Simulation summary

Calculations on substitutional nitrogen on the silicon site (N(Si)) in BeOsSi (I4mm) (1 in 9) with OFR2 yield a calculated largest E_g near the Fermi energy of 0.297 eV and a calculated HOMO-LUMO gap of 0.000 eV.